First-principles data

formula	space group	case	functional	remark	result
Ni5Cu3In4	P2/m	Al substituting for In (next to 3 Cu and 7 Ni), 1 in 8	PBEsol	-	density of electronic states g(E) within roughly 0.4 eV on either side of the Fermi level 0.514 states/eV per atom
dimanganese boride	No. 140	-	PBEsol	-	density of electronic states g(E) within roughly 0.4 eV on either side of the Fermi level 0.949 states/eV per atom
Zr4FeGa	No. 124	neutral C at an interstitial site, 24-atom cell	LDA	-	density of electronic states g(E) within roughly 0.4 eV on either side of the Fermi level 1.128 states/eV per atom
NbWAlC	No. 164	neutral antisite Al on the C sublattice (next to 6 W), 32-atom cell	r²SCAN	-	density of electronic states g(E) within roughly 0.4 eV on either side of the Fermi level 0.371 states/eV per atom
Sc4InN3	P63/mmc	-	r2SCAN+SOC	-	density of electronic states g(E) within roughly 0.4 eV on either side of the Fermi level 0.248 states/eV per atom
SrYPt2Ga2	No. 12	neutral Pt vacancy, 24-atom cell	HSE06	-	density of electronic states g(E) within roughly 0.4 eV on either side of the Fermi level 0.510 states/eV per atom
Nb4V2CN5	No. 156	P-on-N substitution (site 4 of 5), 1 in 20	PBEsol	-	density of electronic states g(E) within roughly 0.4 eV on either side of the Fermi level 0.387 states/eV per atom
Ti2C	Fd-3m	-	N12	-	density of electronic states g(E) within roughly 0.4 eV on either side of the Fermi level 0.555 states/eV per atom
La2NiZn3	No. 25	-	AM05	-	density of electronic states g(E) within roughly 0.4 eV on either side of the Fermi level 0.881 states/eV per atom
Mg4Rh2AuCu	No. 166	neutral Rh vacancy, 32-atom cell	HSE06	-	density of electronic states g(E) within roughly 0.4 eV on either side of the Fermi level 0.326 states/eV per atom
Ti2Sn3SSe9	P1	Bi substituting for Se (site 6 of 9), 1 in 18	r2SCAN+D3(BJ)	-	density of electronic states g(E) within roughly 0.4 eV on either side of the Fermi level 0.206 states/eV per atom
L12 TaCo3	No. 221	W-on-Ta substitution, 25% W	PBEsol	-	density of electronic states g(E) within roughly 0.4 eV on either side of the Fermi level 0.972 states/eV per atom
Ag7AuSn	No. 44	-	PBEsol	-	density of electronic states g(E) within roughly 0.4 eV on either side of the Fermi level 0.269 states/eV per atom; highest zone-center phonon frequency of the computed cell 148.6 1/cm; ΔH_mix relative to Au8Sn (I4/mmm) and Ag8Sn (I4/mmm) -18.18 meV per atom
Sc2Ru4GaIn	P4/mmm	-	PBEsol	-	density of electronic states g(E) within roughly 0.4 eV on either side of the Fermi level 1.060 states/eV per atom
Ti6PdSb	Pm-3	Ni substituting for Pd, 1 in 4	BLYP	-	density of electronic states g(E) within roughly 0.4 eV on either side of the Fermi level 1.202 states/eV per atom
SnGe3Si	P1	neutral Ge vacancy (next to 4 Sn), 30-atom cell	AM05	-	density of electronic states g(E) within roughly 0.4 eV on either side of the Fermi level 0.222 states/eV per atom
W3Ru3Pt2	No. 47	neutral Pt vacancy, 32-atom cell	OFR2	-	density of electronic states g(E) within roughly 0.4 eV on either side of the Fermi level 0.700 states/eV per atom
YAu4Zn3	No. 166	-	PBEsol	-	density of electronic states g(E) within roughly 0.4 eV on either side of the Fermi level 0.361 states/eV per atom
InAl5N5P	No. 156	neutral antisite P on the Al sublattice (site 5 of 5), 48-atom cell	MS-PBEl	-	density of electronic states g(E) within roughly 0.4 eV on either side of the Fermi level 0.057 states/eV per atom
CuAg3Br2Cl6	No. 8	-	r2SCAN+D3(BJ)	doubtful: a missing or small moment may come from starting with too little spin, or none	density of electronic states g(E) within roughly 0.4 eV on either side of the Fermi level 0.622 states/eV per atom
BaPtSnGe2	I4mm	neutral Ge-on-Pt antisite, 25-atom cell	TM	-	density of electronic states g(E) within roughly 0.4 eV on either side of the Fermi level 0.336 states/eV per atom
gold	No. 225	Ag at a substitutional site, 3.7% Ag	SCAN+rVV10	-	density of electronic states g(E) within roughly 0.4 eV on either side of the Fermi level 0.271 states/eV per atom
anti-ThCr2Si2-type Gd2BiO2	-	-	r²SCAN	-	density of electronic states g(E) within roughly 0.4 eV on either side of the Fermi level 0.126 states/eV per atom; spin polarization near the Fermi level -3.54 %; maximum site-projected spin moment 6.845 μB
Sc2CoPt3Si4	P-4m2	As substituting for Si (site 3 of 3), 1 in 16	HISS	-	density of electronic states g(E) within roughly 0.4 eV on either side of the Fermi level 0.294 states/eV per atom